{"compound": "Mg3TeSe2", "space_group": "Cc", "method": "r²SCAN+rVV10", "bulk modulus K [GPa]": 46}